Simulation summary

When the (010) surface plane of SnSi2Ge3 [#44] (6.1 Å layer with hydrogen surface passivation) is calculated with PBE0@PBE, the calculated smallest direct gap is 2.427 eV.
We ran r2SCAN meta-GGA on the (11-20) surface plane of SnGeSi4 [#156] (4.0 Å layer with hydrogen surface passivation) and found that its VBM depth below vacuum is 5.2 eV.
When a neutral W vacancy in WO3 [Pm-3m] (32-atom cell) is calculated with DFT (PBE), the total spin moment per cell is 6.002 μB and the largest single-site spin moment (m_max) is 0.700 μB.
When a 2D sheet of ordered AlSe0.5S0.5 [#186] (number of layers: 2) is calculated with PBEsol+D3(BJ) (remark: doubtful), the m_e* is 0.49 m_0.
When the (010) surface plane of PdAuSn8 intermetallic [#21] (11.6 Å thick layer) is calculated with DFT (PBEsol), the average nearest-neighbor distance ⟨d_NN⟩ is 2.767 angstrom, the film thickness (nucleus to nucleus) is 8.579 angstrom and the minimum nearest-neighbour distance is 2.725 angstrom.
We ran DFT (PBEsol) on the (001) surface of pyrite-type RuS2 [Pa-3] (8.4 Å film) and found that its calculated smallest direct gap is 0.824 eV. As measured, bulk RuS2 (Pa-3) has a smallest direct gap of 1.85 eV.
We ran DFT (PBEsol) on SnCs4Te2S2 [#35] and found that its volumetric mass density is 4.170 g/cm^3, its average nearest-neighbor distance ⟨d_NN⟩ is 3.038 angstrom, its unit-cell edge length a is 9.910 angstrom, its unit cell dimension b is 10.68 angstrom, its unit-cell edge length c is 7.297 angstrom and its mean nearest-neighbor distance d_NN(S) is 2.400 angstrom.
When a neutral vacancy on the In sublattice (V_In) in Sc2InAlN4 (scandium indium aluminum nitride) [#25] (32 atoms per supercell) is calculated with DFT (PBEsol) (remark: doubtful: the moment doesn't fit the electron count, so bands are partly filled on this k-mesh), the calculated largest gap near E_F is 1.095 eV and the calculated energy gap between occupied and unoccupied states is 0.000 eV.
When ordered BeSe0.75S0.25 [#215] is calculated with LAK, the volume is 17 Å³ per atom.
When BaSr3Sn4O12 [P-42m] is calculated with DFT (PBE), the maximum zone-centre vibrational frequency of the computational cell is 703.2 1/cm.
We ran DFT (PBEsol) on BaCP2 [R-3m] and found that its calculated energy gap is 0.6 eV.
We ran SCAN on CsMgBr3 [P63/mmc] and found that its volume is 33 Å³ per atom.